DFT results

defect complex V_O + 2 F near the heterointerface of an amorphous La2O3 film on amorphous SiO2, in the amorphous La2O3, 1.8 Å away from interface 1 by hybrid DFT (HSE06) (remark: one site in one model; the defect moves or rebonds away from this site; a lower structure may be missing; includes a wider rearrangement of the stack; not checked against measurements) → binding energy (positive if bound) relative to 2 separate atoms of interstitial F 5.2 Å into the amorphous La2O3 (Fermi level at the VBM of amorphous La2O3) 3.43 eV, binding energy (positive if bound) relative to 2 separate atoms of interstitial F 5.2 Å into the amorphous La2O3 (Fermi level at mid-gap of amorphous La2O3) 0.10 eV